Calculations on NbNiO6Sr2 (I4/m) with r²SCAN (remark: the magnetic order is undecided) yield a maximum atomic magnetic moment μ_max of 0.92 μ_B, a saturation magnetization of 0.00 T, an abs((N_↑ − N_↓)/(N_↑ + N_↓)) at EF of 0.0 % and an energy of the lowest non-ferromagnetic order relative to the ferromagnetic state of -1 meV per magnetic atom. Calculations on BeF6Pb (P2_1/c) with HSE yield a calculated bandgap of 5.1 eV. Calculations on YCBr (C2/m) with r2SCAN+rVV10 yield a magnetic moment of 0.0 μ_B/atom. Calculations on HF with O=C(O)C(Cl)(Cl)Cl, 235 °C, 20000 Pa with B3LYP-D3(BJ) saddle energies with OrbMol vibrations in Eyring rates (remark: the pressure is the additive's, beside 1,000 Pa of HF) yield a helper-mediated fraction of the overall rate on nitride of 0.98, a log10 of the nitride removal rate by etching (nm/min) of -1.20 and a common logarithm of the selectivity for the nitride of 4.80. Calculations on AsRhTi (Pnma) with r²SCAN yield a crystallographic density Dx of 8.36 g/cm3, an energy above the convex hull of competing phases of 53 meV/atom, a cohesive energy (E_coh) of 5.29 eV/atom and a N(EF) of 0.14 per eV per atom. With PBE, we obtain for a Σ5(310) Ta boundary containing B and Be solutes a boundary energy σGB of -1.07 J/m2, an embrittling potency of the solute of -1.52 eV per solute and a GB expansion of 0.497 Å. With r2SCAN solubility by mass action in a pair-diffusion simulation, we obtain for 20 nm of Si with 4×10²⁰ cm⁻³ Sb on 1×10¹⁸ cm⁻³ Ga, after 0.16 s at 1200 °C an active dopant concentration at the surface of 3.71 10¹⁹ cm⁻³. With HSE06+D3, we obtain for CaPbHg6Cl18 (C2) an atomic volume of 28 Å3/atom.